DFT results

| formula | symmetry | method | C33 [GPa] | C44 [GPa] | ν_H | v_L (polycrystal) [km/s] | transverse sound velocity v_t of the polycrystalline aggregate [km/s] | Debye temperature Θ_D from the average sound velocity [K] | observed |
|---|---|---|---|---|---|---|---|---|---|
| wurtzite CdS | P63mc | LAK | 91.10 | 16.19 | 0.361 | 4.258 | 1.986 | 223.0 | C33 = 93.6 GPa (hexagonal, single crystal, constant electric field), C44 = 15.04 GPa (wurtzite), Poisson's ratio = 0.38 (hexagonal, polycrystal, 293 K), longitudinal speed of sound = 4.25 km/s (single crystal, low temperature, resonant Brillouin scattering), transverse speed of sound = 1800 m/s (hexagonal, point group 6mm, single crystal, shear mode), Debye temperature = 219 K (wurtzite, 0 K) |